Simulation summary

At the r2SCAN on r2SCAN+rVV10 geometries level, a surface Al atom (bonded to 5 O, and to O of the adsorbate; 1.9 Å below the adsorbate-free surface's top heavy atom) beside intact adsorbed tBuOH on amorphous Al2O3 with 7.2 OH per nm² (coverage 0.90 per nm²) (remark: one small patch, and a learned potential made the glass; the surface is metastable, as it has a lower form) shows a Bader charge of Al (ground state) of 2.53 e and a Bader charge of Al (with the core hole, counting its charge) of 2.97 e. At the r2SCAN on r2SCAN+rVV10 geometries level, a surface Al atom (bonded to 6 Ru and 3 Al, and to Zn of the adsorbate; 0.1 Å below the adsorbate-free surface's top heavy atom; one of 2 alike) beside intact adsorbed ZnEt2 on bare RuAl(110) surface (adsorbate coverage of 1.00 per nm²) (remark: at best metastable, as a reacted form is lower) shows a Bader charge of Al (ground state) of 1.77 e and a Bader charge of Al (with the core hole, counting its charge) of 0.30 e. According to r²SCAN, the complex formed by B substituting for Al and an interstitial H atom (B_{Al}–H_{i}) in 2H-aluminum nitride (charge state +1) has a Bader charge of Al (mean over 2 atoms 3.2 Å from the defect's centre) of 2.40 e and a Bader charge of Al (mean over 2 atoms 3.4 Å from the defect's centre) of 2.40 e. According to r2SCAN on r2SCAN+rVV10 geometries, an Al atom (bonded to 3 Br) of gaseous aluminium tribromide (AlBr3) (one molecule in free space) has a Bader charge of Al (ground state) of 2.25 e and a Bader charge of Al (with the core hole, counting its charge) of 2.12 e. At the r²SCAN level, Al substituting for Mo (AlMo) in MoP (molybdenum phosphide) in P-6m2 shows a Bader charge of Al of 2.13 e, a magnetic moment of Al of 0.0 μB, a relaxation volume of 2.8 Å³, a shortest Al-P distance of 2.51 Å and a shortest Al-Mo distance of 3.17 Å. At the r²SCAN level, cleavage through a sheet of Al on Cu sites in the (111) plane of Cu (copper) in Fm-3m (Al in the uncleaved crystal, Al areal density 4.52 nm⁻², i.e. 1 per 4 primitive 2D cells, uncharged cell, interlayer spacing 2.06 Å at the cut) shows a Bader charge of Al of 1.67 e, a shortest Al-Cu distance of 2.527 Å and an expansion normal to the sheet of 0.09 Å. According to r²SCAN, Al migration by the vacancy mechanism in TiN in Fm-3m (on Ti's site, paired with a vacancy of Ti) has a Bader charge of Al (at the transition state) of 2.54 e, a magnetic moment of Al (at the transition state) of 0.0 μB, a relaxation volume (at the transition state) of 1.1 Å³ and a shortest Al-N distance (at the transition state) of 1.88 Å. According to r²SCAN, a substitutional Al dopant (AlTa) in Ta (tantalum metal) in Im-3m has a Bader charge of Al of -0.09 e, a magnetic moment of Al of 0.0 μB, a relaxation volume of -1.9 Å³ and a shortest Al-Ta distance of 2.89 Å. At the r²SCAN level, Al interstitial in a-HfSiO4 (charge state +3, averaged over cells) (remark: a learned potential made the glass) shows a Bader charge of Al (at the start of migration) of 2.59 e, a net spin moment (at the start of migration) of 0 μB, a distance from Al to its nearest atom (at the start of migration) of 1.77 Å and a strain energy of the glass (at the start of migration) of 6.74 eV. At the r2SCAN+rVV10 level, one Al atom on free-standing monolayer 1H-WS2 with one S vacancy in the upper face (where it lands from below) shows a Bader charge of Al of 0.99 e, a Hirshfeld moment of Al of 0.00 μB, a net spin moment of 1 μB, a shortest Al-S distance of 2.55 Å and a shortest Al-W distance of 3.32 Å. According to r²SCAN, Al migration by the interstitial mechanism in Ta2C in P-3m1 has a Bader charge of Al (at the transition state) of 0.40 e, a magnetic moment of Al (at the transition state) of 0.0 μB, a relaxation volume (at the transition state) of 21.8 Å³ and a shortest Al-Ta distance (at the transition state) of 2.14 Å. According to r2SCAN+rVV10, Al (single atom) / free-standing pristine 1L 1H-WSe2 (adsorbed state, relaxed) has a Bader charge of Al of 0.90 e and a shortest Al-Se distance of 2.69 Å.